{"compound": "alpha-ZrI2", "space_group": "P21/m", "lab value": "ZrI2 (phase not stated): formation enthalpy = -259 kJ/mol, or -0.895 eV/atom (298 K)", "method": "r2SCAN+rVV10", "formation energy from the elements [eV atom⁻¹]": -1.0}
{"compound": "hexagonal AgAuZn", "space_group": "P63/mmc", "method": "r2SCAN", "G-modulus [GPa]": 27.2, "tensile modulus [GPa]": 75.8, "ν": 0.39, "ρ_calc [g/cm³]": 12.5, "incompressibility K [GPa]": 118, "universal anisotropy index A^U": 0.66}
{"compound": "Sr2TeCl2", "space_group": "P-3m1", "method": "r2SCAN+rVV10 shifted to the HSE06 gap", "long-wavelength refractive index": 1.98, "high-frequency dielectric constant": 3.93, "real part of the complex refractive index at 589 nm": 2.06, "double refraction at long wavelengths": 0.030, "birefringence Δn at 589 nm": 0.040, "Abbe value": 19}
{"compound": "La6Mg5Sn", "space_group": "Cmmm", "method": "r2SCAN", "La 5d partial density of states at the Fermi level per eV per La atom": 1.47, "La 4f partial density of states at the Fermi level per eV per La atom": 0.12, "Sn 5s partial density of states at the Fermi level per eV per Sn atom": 0.029, "Sn 5p partial density of states at the Fermi level per eV per Sn atom": 0.50}
{"compound": "monoclinic Y4CuTeSe2", "space_group": "P2/m", "method": "r2SCAN+rVV10", "interband contribution to ε2 at 3 eV": 5.6, "interband contribution to ε2 at 5 eV": 7.3}
{"compound": "orthorhombic SrNdCuS3", "space_group": "Pnma", "method": "r2SCAN", "minimum Cu–S interatomic distance [Å]": 2.33, "minimum Nd–S interatomic distance [Å]": 2.80, "minimum Sr–S interatomic distance [Å]": 3.03}
{"compound": "hexagonal CrMn6Ge6", "space_group": "P6/mmm", "method": "r2SCAN", "450 nm reflectance [%]": 48, "550 nm reflectance [%]": 51, "633 nm reflectance [%]": 52, "650 nm reflectance [%]": 52}
{"compound": "orthorhombic NTe2O7", "space_group": "Pnma", "method": "r2SCAN+rVV10", "net spin magnetic moment including spin–orbit interaction [μB per formula unit]": 1.00}
{"compound": "hexagonal Sr2PtAl3", "space_group": "P63/mmc", "method": "r2SCAN", "interband contribution to ε2 at 3 eV": 15, "interband contribution to ε2 at 5 eV": 5.7}
{"compound": "hexagonal LuHSe", "space_group": "P-6m2", "method": "r2SCAN", "Lu 5d PDOS per atom integrated over occupied states": 2.1, "Lu 4f PDOS per atom integrated over occupied states": 14, "centroid of the occupied Lu 4f PDOS (E_VBM = 0) [eV]": -4.64, "H 1s PDOS per atom integrated over occupied states": 1.2, "centroid of the occupied H 1s PDOS (E_VBM = 0) [eV]": -4.00, "Se 4p PDOS per atom integrated over occupied states": 4.5}
{"compound": "half-Heusler MnAuSn", "method": "r2SCAN", "intraband plasma frequency [eV]": 5.89, "square root of the mean-square Fermi velocity [×10⁵ m/s]": 10.1, "resistivity–mean free path product (ρλ) [×10⁻¹⁶ Ω m²]": 15.2, "degree of transport spin polarisation [%]": 76}
{"compound": "monoclinic C13H9CoN5O5", "space_group": "C2/c", "method": "r2SCAN+rVV10", "C46 [GPa]": -8.9}